Computed values

Q: What does HSE06 with r2SCAN's spin-orbit shift give for a vertical phosphorene/PtTe$_2$ heterostructure of monolayers?
A: The calculated band gap of PtTe$_2$ is 0.646 eV and the calculated band gap of phosphorene is 1.55 eV.

Q: What does HSE06 with r2SCAN's spin-orbit shift give for a vertical LaOI/Bi$_2$Se$_3$ heterostructure of monolayers?
A: The calculated band gap of Bi$_2$Se$_3$ is 0.915 eV and the calculated band gap of LaOI is 4.50 eV.

Q: What does HSE06 with r2SCAN's spin-orbit shift give for a vertical GeI$_2$/MgAl$_2$S$_4$ heterostructure of monolayers?
A: The calculated band gap of MgAl$_2$S$_4$ is 3.02 eV and the calculated band gap of GeI$_2$ is 2.66 eV.

Task: estimate the HSE06 with r2SCAN's spin-orbit shift result for WSeS on MoTeSe.
Answer: calculated band gap of MoTeSe 1.59 eV and calculated band gap of WSeS 1.90 eV

Task: estimate the HSE06 with r2SCAN's spin-orbit shift result for a vertical GaS/Sb$_2$Te$_2$Se heterostructure of monolayers.
Answer: calculated band gap of Sb$_2$Te$_2$Se 0.762 eV and calculated band gap of GaS 3.30 eV

Task: estimate the HSE06 with r2SCAN's spin-orbit shift result for a vertical LaOCl/MgPSe$_3$ heterostructure of monolayers.
Answer: calculated band gap of MgPSe$_3$ 3.04 eV and calculated band gap of LaOCl 5.90 eV

Task: estimate the HSE06 with r2SCAN's spin-orbit shift result for a vertical SnSb$_2$Te$_4$/InSe heterostructure of monolayers.
Answer: calculated band gap of InSe 2.39 eV and calculated band gap of SnSb$_2$Te$_4$ 0.585 eV

Q: What does HSE06 with r2SCAN's spin-orbit shift give for a vertical InSe/MoTe$_2$ heterostructure of monolayers?
A: The calculated band gap of MoTe$_2$ is 1.37 eV and the calculated band gap of InSe is 2.39 eV.

Task: estimate the HSE06 with r2SCAN's spin-orbit shift result for a vertical WTeS/ZrS$_2$ heterostructure of monolayers.
Answer: calculated band gap of ZrS$_2$ 1.98 eV and calculated band gap of WTeS 1.65 eV

Q: What does HSE06 with r2SCAN's spin-orbit shift give for a vertical GaS/WSeTe heterostructure of monolayers?
A: The calculated band gap of WSeTe is 1.49 eV and the calculated band gap of GaS is 3.30 eV.

Q: What does HSE06 with r2SCAN's spin-orbit shift give for a vertical CH/SnSe heterostructure of monolayers?
A: The calculated band gap of SnSe is 1.51 eV and the calculated band gap of CH is 4.32 eV.

Q: What does HSE06 with r2SCAN's spin-orbit shift give for a vertical WSe$_2$/InSe heterostructure of monolayers?
A: The calculated band gap of InSe is 2.39 eV and the calculated band gap of WSe$_2$ is 1.72 eV.

Task: estimate the HSE06 with r2SCAN's spin-orbit shift result for CH on MoS2.
Answer: calculated band gap of MoS$_2$ 2.07 eV and calculated band gap of CH 4.32 eV

Q: What does HSE06 with r2SCAN's spin-orbit shift give for a vertical BiOBr/MoS$_2$ heterostructure of monolayers?
A: The calculated band gap of MoS$_2$ is 2.07 eV and the calculated band gap of BiOBr is 3.08 eV.

Task: estimate the HSE06 with r2SCAN's spin-orbit shift result for a vertical CdI$_2$/Cu$_2$WS$_4$ heterostructure of monolayers.
Answer: calculated band gap of Cu$_2$WS$_4$ 2.48 eV and calculated band gap of CdI$_2$ 3.12 eV

Q: What does HSE06 with r2SCAN's spin-orbit shift give for a vertical W$_{0.75}$Mo$_{0.25}$Te$_2$/HfSeS heterostructure of monolayers (remark: unreliable, as it has next to no gap)?
A: The calculated band gap of HfSeS is 1.41 eV and the calculated band gap of W0.75Mo0.25Te2 is 1.22 eV.